Within rev-vdW-DF2//r²SCAN+rVV10, the reaction O-H* + (O)2AlEt* → (O)3Al* + C2H6 (later ligand exchange; following O-H* + AlEt3 → O-AlEt2* + C2H6 and then O-H* + O-AlEt2* → (O)2AlEt* + C2H6; the grafted Al is bonded to two O of the surface) on OH-covered a-SiO₂ with 4.1 OH nm⁻² (periodic surface cell, 1.45 nm²) (remark: r2SCAN+rVV10 missed its lab check on barriers; may be largely strain; one patch of a glass that a learned potential made) is found to have a ΔE‡ of 1.38 eV. Within HSE06-D3(BJ)//r²SCAN+rVV10 with a ωB97M-V cluster correction, the etch step (*Si)2(*SiF)SnF + HF(g) → (*Si)(*SiF)SnF2 + *SiH (HF breaking the Sn-Si back bond; Sn in place of the reacting Si atom) on Si(100)-(2×1), with one F on each dimer atom (1.18 nm² cell) (remark: r2SCAN+rVV10 missed its lab check on barriers) is found to have an activation energy from the adsorbed state of 1.90 eV, a relative TS energy (separated reactants = 0) of 1.31 eV and an energy barrier for the reverse reaction of 1.12 eV. Within rev-vdW-DF2//r²SCAN+rVV10, the reaction IiPr → C9H15N2* + H* (by C-H scission; IiPr = 1,3-diisopropylimidazol-2-ylidene) on Mo(110) (clean surface) (simulation cell cross-section 1.12 nm²) (remark: r2SCAN+rVV10 missed its lab check on barriers) is found to have an activation barrier from the adsorbed state of 0.71 eV and an ETS − E(separated reactants) of -2.81 eV. Within r²SCAN+rVV10, the etch step (*N)2(*NH)HfF + HF(g) + H2O(g) → (*N)2HfF2···*NH2 + H2O(g) (HF adding across the Hf-N back bond (to *NH), with H2O as the proton's relay; Hf in place of the reacting Si atom; the site also has a dative bond to *NH) on (0001) surface of β-Si₃N₄ terminated by NH₂ (6.0 nm⁻²) and NH (6.0 nm⁻²) (supercell cross-section 1.50 nm²) (remark: this method missed its lab check on barriers) is found to have an activation energy from the adsorbed state of 0.44 eV, a relative TS energy (separated reactants = 0) of -0.96 eV, an Ea,rev (from adsorbed products) of 1.27 eV and an effective activation energy Ea,eff (largest rise from any state to any subsequent state, desorption included) of 0.50 eV. Within HSE06-D3(BJ)//r²SCAN+rVV10, the reaction aniline → NHPh* + H* (by N-H scission) on hydroxylated monoclinic HfO₂(-111) surface with 2.3 terminal and 2.3 bridging OH groups per nm² (simulation cell cross-section 1.31 nm²) (remark: r2SCAN+rVV10 missed its lab check on barriers; the adsorbed and transition states count from slightly different forms of the surface; the reference surface relaxed to a lower form; the surface rearranged as it relaxed) is found to have an activation barrier from the adsorbed state of 0.87 eV. Within ωB97M-V//r²SCAN+rVV10, the reaction H* + H* → H2(g) (recombinative desorption) at neighbouring atoms of two dimers in one row (Si-H and Si-H) on H/Si(001)-(2×1) with one subsurface Ge atom under the active site (periodic surface cell, 2.36 nm²) (remark: r2SCAN+rVV10 missed its lab check on barriers) is found to have a ΔE‡ of 2.82 eV, an Ea,rev (from adsorbed products) of 0.14 eV and an Ea,overall incl. desorption (largest energy increase from any state to a later one) of 2.82 eV. The reaction C10H23OSi* + H* → C10H24OSi at a full inhibitor layer of (dimethylamino)dimethyl(octyl)silane (bound by SiMe2(nOct)(NMe2) + H* → SiC10H23* + C2H7N; 2.7 per nm²) on amorphous Al2O3 with 7.2 OH per nm² (1.11 nm² cell) was studied in r²SCAN+rVV10 (remark: this method missed its lab check on layers' densities and losses; crowded by its periodic images; one patch of a glass that a learned potential made; the slab has a lower form), where its energy barrier to reaction equals 0.39 eV. The reaction SiH3* → SiH2* + H* (decomposition of an adsorbed fragment; the group's H moves to a surface C atom that is two bonds from its site) at two neighbouring atoms of a step's edge (C-SiH3 and bare C) on otherwise H-terminated 4H-SiC(0001) with bilayer steps (periodic surface cell, 2.62 nm²) was studied in rev-vdW-DF2//r²SCAN+rVV10 (remark: r2SCAN+rVV10 missed its lab check on barriers), where its ΔE‡ equals 0.59 eV and its activation energy for the back reaction equals 1.37 eV. Within r²SCAN+rVV10, the reaction C4H10O3P* + H2O → BuPO3H2 + OH* at a full inhibitor layer of butylphosphonic acid (bound by BuPO3H2 → PC4H10O3* + ½ H2; 5.7 per nm²) on bare Ru(0001) (1.57 nm² cell) (remark: this method missed its lab check on layers' densities and losses; a higher saddle may lie on the way; a lower path may exist; includes a rearrangement of the surface) is found to have an activation barrier from the adsorbed state of 1.72 eV.